First-principles data

crystal	case	method	remark	energy of the proposed path's top relative to the gas-phase reactant [eV]
HCl* → Cl* + H* on Mo<sub>3</sub>Si(110), Si termination, N precoverage 11.8 nm⁻²	lateral cell area: 1.35 nm²	optB88-vdW//rev-vdW-DF2	the same calculation in rev-vdW-DF2 missed its lab check on clean surfaces' barriers; the layer has a lower arrangement that the search missed; the surface itself rearranges; counts from the reactant's rearranged layer; the top may be too high, as its layer is in a higher form than the reactant's; may include a further rebuilding of the surface; the barrier may be far too high, as the top wasn't joined to the reactant; any barrier to entering the layer is left out; no saddle, as the path falls straight to the products	0.26